DFT results

KSbTe (#11) / r2SCAN+rVV10 / cell volume per atom: 37.9 Å^3/atom
ZrNbTe8 (#124) / r2SCAN+rVV10 / ΔHf: -0.51 eV/atom